First-principles data

rev-vdW-DF2 gives Bi3TeS3 (Cm) (remark: doubtful) an excess enthalpy over a mechanical mixture of R-3m Bi₃Te₄ and R-3m Bi₃S₄ of -6.563 meV atom⁻¹.